[r2SCAN+rVV10] HfSiO4 with an amorphous structure, reaction Hf-O + CH3OH → Hf-OCH3 + H-O of one molecule with one Hf-O bond, at one 2 Å bond picked for a low transition state, with the attacked Hf bonded to 6 O, and the leaving O to 1 Si and 1 Hf at an angle of 164° to the bond, in the product (remark: a learned potential made the glass; other bonds change too): Bader atomic charge Q of the attacked hafnium centre = 2.66 e, leaving O Bader charge = -1.45 e, Bader effective charge of the O atom originating from the molecule = -1.24 e, transferred-H Bader charge = 0.63 e
[r2SCAN+rVV10] amorphous Hf2Si2O5N2, reaction Hf-N + HCl → Hf-Cl + H-N of one molecule with one Hf-N bond, at one 2.12 Å bond picked for a low transition state, with the attacked Hf bonded to 3 O and 2 N, and the leaving N to 1 Si and 2 Hf at angles of 99° and 135° to the bond, before the molecule comes (remark: a learned potential made the glass): Bader atomic charge Q of the attacked hafnium centre = 2.54 e, leaving N Bader charge = -1.91 e